According to MACE-MPA-0 (machine-learned potential), the neutral Va$_{In}$ defect in InGa$_2$AlO$_6$ (indium gallium aluminum oxide) in R3 (40-atom cell, from the pure elements) has a formation energy of 7.3 eV.
At the SCAN level, SrBaRhO$_4$ (strontium barium rhodium oxide) in I4mm (remark: doubtful) shows a magnetic moment of 0.1 μB/atom.
At the LDA level, ZrMoS$_4$ (zirconium molybdenum sulfide) in P$\bar{6}$m2 shows a density of states within about 0.4 eV of the Fermi level of 0.198 states/eV per atom.
According to PBE, a sheet of MoSeTe in P63mc (1 layer) (remark: doubtful: it includes the strain energy of another functional's geometry) has a formation energy of -0.5 eV/atom.
According to PBE, zincblende CdTe has a calculated band gap of 0.6 eV. When it is measured, the band gap is 1.5 eV (sphalerite, at Γ).
At the PBE level, BiSbFe2O6 in R3 shows a lattice constant a of 5.616 Å and a lattice constant c of 14.10 Å.
According to PBE, a (11$\bar{2}$0) slab of Ga$_3$Al$_2$P$_5$ (gallium aluminum phosphide) in R3m (3.9 Å film) has an electron affinity of 3.7 eV.
According to PBE, the N$_{O}$ defect (next to 1 Ge and 2 Sn) in SnGeO$_4$ in Cmmm (1 in 16) has a net spin moment of the cell of 1 μB and a largest spin moment on one atom of 0.551 μB.